When ordered In₀.₈₇₅Ga₀.₁₂₅Sb₀.₆₂₅As₀.₃₇₅ [P3m1] is calculated with PET-OMat-S+D3(BJ) (machine-learned potential), the V/N is 31.9 Å³ per atom.
We ran r2SCAN on PdRuHf₂As₂ [I4̄2d] and found that its formation energy from the elements is -0.85 eV/atom.
When NiVBaP₂ [I4̄m2] is calculated with LDA, the magnetization M is 0.16 Bohr magnetons per atom.
We ran r2SCAN on Au₂KPSe₄ [I222] and found that its V/N is 28.5 Å³ per atom.
When In₂B₃As₃Sb₂ [Imm2] is calculated with LDA, the electronic DOS in a window of about ±0.2 eV centered on the Fermi energy is 0.409 states/eV per atom.
We ran HSE06 on ULi₂O₄ [I4/mmm] and found that its a-axis length is 4.343 Å, its c lattice constant is 10.21 Å, its density is 5.450 g/cm^3 and its ⟨dNN⟩ is 1.926 Å.
We ran r2SCAN on MoAsF₆ [R3̄] and found that its density is 4.233 g/cm^3, its ⟨dNN⟩ is 2.051 Å, its a-axis length is 5.166 Å, its c lattice constant is 14.51 Å and its mean distance between the arsenic site and the 6 closest atoms is 2.050 Å.
We ran r2SCAN on YTaN2O [Pmc21] (at 10 GPa) (remark: doubtful) and found that its hole effective mass (harmonic mean over directions) is 0.832 m0.